First-principles data

Compound	Space group	Case	Theory	Remark	Result
ScPtPdIn	#216	Cd_In center, 1 in 8	r2SCAN+SOC	-	density of states within about 0.4 eV of the Fermi energy 0.464 states/eV per atom
Pb2SnSSe2	#44	(010) facet, 12.0 Å film	vdW-DF	doubtful: it includes the strain energy of another functional's geometry	γ_surf 0.3 J/m2
K2NaIrH6	#225	Cd_Ir center, 1 in 4	DFT-r2SCAN	-	total spin magnetic moment of the cell 1 Bohr magnetons; largest on-site spin moment 0.107 Bohr magnetons
Sr2AuGe3	#69	neutral V_Sr center (next to 4 Au and 8 Ge), 24-atom cell, from the pure elements	optB88-vdW	doubtful: it includes the strain energy of another functional's geometry	ΔEf 3.1 eV
ordered GeS0.5Te0.5	#160	(11-20) facet, 8.0 Å film	revTPSS	-	conduction band minimum below the vacuum level 4.1 eV
Sr2SnS3	#15	(001) facet, 15.9 Å film	SG4	-	VBM depth below vacuum 3.4 eV
Zr5Ru4Cu	P4/mmm	-	DFT-HSE06	-	density of states within about 0.2 eV of the Fermi energy 0.338 states/eV per atom
La2Rh4ZnGe3	P-4m2	neutral La vacancy, 30-atom cell, from the pure elements	DFT-r2SCAN	-	ΔEf 4.3 eV
V4AgS8	#119	-	DFT-r2SCAN	-	density of states within about 0.4 eV of the Fermi energy 0.875 states/eV per atom
In2Ga2BAs5	#119	P_As center (next to 4 Ga), 1 in 25	DFT-HSE06	doubtful: it includes the strain energy of another functional's geometry	substitution energy E_sub -0.1 eV
ordered Hf0.125Zr0.375Ti0.5N	#160	vanadium on the Ti site (site 3 of 4), 8.33% V	DFT-r2SCAN	-	length of lattice vector a 3.120 Å; c 60.94 Å; average bond length at the dopant site (6 nearest neighbors) 2.164 Å; relative change in volume per atom -0.328 %
Pd6ZnSi	#139	(100) facet, 10.1 Å film	rev-vdW-DF2	doubtful	density of states within about 0.2 eV of the Fermi energy 0.559 states/eV per atom
ScZr4	#12	Nb_Zr center, 1 in 24	MS-B86bl	-	density of states within about 0.4 eV of the Fermi energy 1.430 states/eV per atom
Y2Co3Ge	#166	Sc_Y center, 1 in 8	rev-vdW-DF2	-	density of states within about 0.4 eV of the Fermi energy 1.093 states/eV per atom
Ru3FeGa2	#123	Cd_Ga center, 1 in 8	DFT-PBEsol	-	density of states within about 0.4 eV of the Fermi energy 0.820 states/eV per atom; near-EF spin polarization 0.38 %; total spin magnetic moment of the cell 0.180 Bohr magnetons; largest on-site spin moment 2.487 Bohr magnetons
WMo2SSe5	#8	-	rev-vdW-DF2	-	volume 20 Å³/atom